Simulation summary

Q: What does rev-vdW-DF2 give for the reaction CHCCCHCHC* → CCHCHC* + CHC* on Ir(211) precovered with 5.5 O per nm² (1.09 nm² cell) (remark: this method missed its lab check on clean surfaces' barriers; the barrier may be far too high, as the top wasn't joined to the reactant; no saddle, as the path falls straight to the products)?
A: The top of the proposed energy profile, referenced to the adsorbed reactant is 1.25 eV and the proposed-path E_max relative to infinitely separated product adsorbates is 1.90 eV.

Task: estimate the r2SCAN on HSE06 geometries result for a Fe_Hf center in baddeleyite-type HfO2 (charge 0, spin 2, about C1 symmetry, nucleus: O with 3 Hf at 2.09 to 2.19 Å and 1 Fe at 2.26 Å, 2.26 Å from the atom with the most spin) (remark: the ground state is unsure).
Answer: ¹⁷O quadrupolar coupling constant CQ -1.36 MHz and Voronoi atomic spin population ρ 0.067 electrons

Task: estimate the HSE06-D3(BJ)//r2SCAN+rVV10 result for the reaction O-H* + HfCl4 → O-HfCl3* + HCl at a full inhibitor layer of (dimethylamino)trimethylsilane (bound by SiMe3(NMe2) + H* → SiC3H9* + C2H7N; 3.4 per nm²) on amorphous InGaZnO4 film surface with an areal OH density of 6.9/nm² (1.16 nm² supercell) (remark: not checked against measurements; from a constrained structure, not a true saddle; one patch of a glass that a learned potential made; the slab has a lower form; the true top may be higher).
Answer: apparent barrier (transition state vs. separated reactants) 1.19 eV, activation barrier from the adsorbed state 1.67 eV and ΔETS, inhibited minus uninhibited surface, each at its best site 3.09 eV

Q: What does r2SCAN ΔSCF give for an O atom (neighbours In at 2.04 Å (which has 5 O), In at 2.08 Å (5 O), In at 2.11 Å (5 O); 2.85 Å from the defect) at an O vacancy holding one H (charge -1; as H on metal; the missing O was bonded to 2 In and 1 Zn; nearest metals In at 1.6 Å, In at 2.1 Å, In at 2.2 Å, Zn at 2.6 Å and Zn at 3.1 Å) in a-InGaZnO (In:Ga:Zn = 3:1:1) (remark: not checked against measurements; a learned potential made the glass; it may ionize in a larger cell; metals trap two of the electrons, and in HSE06 such forms are almost never as stable as charge +1; without the cell's charged background, about 0.2 eV higher per unit of positive charge)?
A: The ΔEB(O 1s) with respect to the pristine-film O average is -0.23 eV.

Q: What does CCSD(T)//ωB97X-D3(BJ) give for the gas-phase dissociation ZnFBr → ZnF + Br (remark: not checked against measurements)?
A: The bond cleavage energy at 0 K is 3.92 eV.

Q: What does hybrid DFT (HSE06) give for interstitial H in a stack of orthorhombic Hf0.5Zr0.5O2 between W(001) electrodes with 6.0 more O per nm² (0.9 Å from the outermost atomic plane of the electrode at interface 2, 7.5×10¹³ cm⁻²) (remark: one site in one model; not checked against measurements)?
A: The E_form (EF = electrode Fermi level, μ referenced to molecular H2) is -0.24 eV.

Task: estimate the rev-vdW-DF2 result for breakdown of CH2C already adsorbed on Ni/Si-terminated NiSi(111) into CH2* and adsorbed C (remark: the saddle has no imaginary mode on a rigid slab).
Answer: C–C distance at the transition state (breaking bond) 2.26 Å, Bader charge on the adsorbate in the transition state (net) -2.43 e and ZPE difference between transition state and initial state -0.08 eV

Task: estimate the r2SCAN+rVV10 result for the reaction Si-N + H2S → Si-SH + H-N of one molecule with one Si-N bond in a-SiN:H with 20 at.% H (Si44N62H26 model) (one representative bond, length 1.77 Å, reacting Si center with 1 H and 3 N neighbors, departing N with 3 Si at 106° and 126° relative to the bond) (remark: this method missed its lab check on reaction energies; the glass is a bond-switching model; other bonds change too).
Answer: E(product) − E(empty glass) − E(free molecule) 2.00 eV